With r2SCAN, we obtain for an O atom (bonded to 1 Ga and 3 Zn; 3.04 Å from the defect) at interstitial H (charge +1; as a hydroxyl; nearest metals Zn at 2.4 Å, Zn at 2.5 Å, Zn at 2.7 Å, In at 3.1 Å and Ga at 3.4 Å) in a-InGaZnO4 (low density, 5.53 g/cc) (remark: such values missed their lab check; a learned potential made the glass; includes a lasting rearrangement of the glass) a quadrupole coupling C_Q of ¹⁷O of 1.71 MHz and a field-gradient asymmetry η of 0.30.